Computed values

## As substituting for Si at the Σ5 (001) twist grain boundary in diamond-cubic Si, charge state 0, single solute atom in a 1.48 nm² boundary cell
DFT-PBEsol results
remark: not checked against measurements; a carrier is delocalized, so it depends on the cell's size
segregation energy at the most stable site, relative to a substitutional site in bulk Si (negative = favorable segregation): -0.17 eV